Computed values

HSE predicts that the I$_{Te}$ defect (site 3 of 3) in MgZn$_2$Te$_3$ (Cc, no. 9) (site fraction 1/18) has a calculated max. energy gap near E$_F$ of 2.319 eV and a calculated ε(lowest unoccupied) − ε(highest occupied) of 0.000 eV.
TASK predicts that LaFe3B4O12 (R32) (remark: not the ground state) has a calculated max. energy gap near E$_F$ of 2.123 eV and a calculated ε(lowest unoccupied) − ε(highest occupied) of 2.123 eV.
DSH predicts that the Ga$_{B}$ defect in In$_3$BN$_4$ (P6$_3$mc, no. 186) (16.7% Ga-doped) has a calculated max. energy gap near E$_F$ of 1.237 eV and a calculated ε(lowest unoccupied) − ε(highest occupied) of 1.237 eV.
GGA-PBEsol predicts that Ga$_3$Al$_3$P$_2$As$_4$ (Pmm2, no. 25) has a calculated max. energy gap near E$_F$ of 1.256 eV and a calculated ε(lowest unoccupied) − ε(highest occupied) of 1.256 eV.